First-principles data

With DFT-r2SCAN, we obtain for IrRuMgO6 (P-31c) (evaluated at temperature T = 600 K) (remark: metallic, and in good metals electrons carry most of the heat; the lattice part leaves out scattering by electrons, so may be too high) a lattice heat conductivity of 8.3 W/(m·K), a κ_lat without phonon-isotope scattering of 8.4 W/(m·K), a κ_L at 100 nm grain size of 5.4 W/(m·K), a phonon thermal diffusivity of 2.2 mm²/s, a C_V of 3.76 MJ/(m³ K) and an anharmonic phonon line width in % of frequency (heat-capacity-weighted average) of 2.1.
Calculations on monoclinic GeAs (C2/m) (evaluated at temperature T = 600 K) with r2SCAN+rVV10 yield a lattice thermal conductivity along the a axis of 2.4 W/(m·K), a lattice thermal conductivity along the b axis of 14 W/(m·K) and a c-axis phonon thermal conductivity k_ph of 3.2 W/(m·K).